Computed values

ZrRhSi (Pnma), element: H by the filling of voids (a learned potential's choice of filling) -> moles of H atoms taken up per mole of host formula units 1
hexagonal Ga2Ho3Mg3Rh (P-62m, hexagonal), element: H by the filling of voids (a learned potential's choice of filling) -> moles of H atoms taken up per mole of host formula units 3
hexagonal InLaPd (P-62m, hexagonal), element: H by the filling of voids (a learned potential's choice of filling) -> moles of H atoms taken up per mole of host formula units 0.67